First-principles data

1. an antiparallel bilayer of GaSe-type InS on SnSe2 in AbC BaaB stacking, sites lettered from the bottom, anions in capitals, strained to a common lattice: HSE06-D3(BJ) on r2SCAN+rVV10 geometries (remark: not checked against measurements; sensitive to the layer spacing, which this method didn't relax) energy relative to AbC AccA stacking 3.06 meV per unit cell